We ran PBEsol on HSE06 geometries on a pair made of a Be substitutional on Ga and a Be substitutional on Ga in alpha-gallium(III) nitride (charge -1, spin 1/2, about Cs symmetry, nucleus: Ga with 4 N at 1.93 to 1.98 Å, 2.88 Å from the atom with the most spin) and found that its e²qQ/h for ⁶⁹Ga is -10.5 MHz and its net unpaired spin inside the atomic Voronoi polyhedron is -0.002 electrons.

When a pair made of interstitial O and a Sn substitutional on Ga in monoclinic gallium(III) oxide (charge 0, spin 1/2, on the Ga site with 6 O at a mean 2.00 Å, about C1 symmetry, nucleus: Ga with 6 O at 1.93 to 2.10 Å, 2.77 Å from the atom with the most spin) is calculated with PBEsol on HSE06 geometries (remark: this charge is never the stable one), the e²qQ/h for ⁶⁹Ga is 15.0 MHz and the net unpaired spin inside the atomic Voronoi polyhedron is -0.002 electrons.

We ran PBEsol on HSE06 geometries on Ga on Hf's site next to N on O's site in HfZrO4 [Pc] (polar orthorhombic phase, Hf and Zr in alternate (001) planes, charge +1, spin 1/2, on the O site with 2 Hf and 1 Zr at a mean 2.11 Å, about C1 symmetry, nucleus: Ga with 4 O at 1.86 to 2.15 Å and 1 N at 1.92 Å, part of the defect, 1.92 Å from the atom with the most spin) and found that its e²qQ/h for ⁶⁹Ga is -41.7 MHz and its net unpaired spin inside the atomic Voronoi polyhedron is -0.004 electrons.